{"compound": "Cu", "space_group": "Fm3̄m", "system": "random substitution of copper by manganese, 2.9 per 100 lattice sites, begun with parallel moments", "method": "PBEsol", "remark": "from only two cells", "typical Mn–Mn NN distance [Å]": 4.18, "typical distance d(Mn–Cu) to the closest Cu atom [Å]": 2.52, "typical Cu–Cu NN distance [Å]": 2.50}